Computed values

r2SCAN+SOC predicts that YLaAsSb in R3m, rhombohedral has a density of states within about 0.2 eV of the Fermi level of 0.101 states/eV per atom.
GGA-PBEsol predicts that the (001) face of VTi₂HfO₈ in Immm, orthorhombic (film 9.9 angstroms in thickness) has a net magnetic moment of 0.08 μB per atom.
r²SCAN gives the (110) surface of MgSc5Pt4 in P4/mmm (9.4 Å film) a mean distance to the nearest neighbour of 2.740 Å, a distance between the film's outermost nuclei of 7.382 Å and a shortest distance between two atoms of 2.631 Å.
optPBE-vdW gives the (100) face of Co₂CaAs₂ in P4/nmm, tetragonal (film 8.1 angstroms in thickness) a density of states within about 0.2 eV of the Fermi level of 0.842 states/eV per atom and a largest spin moment on one atom of 0.001 μB.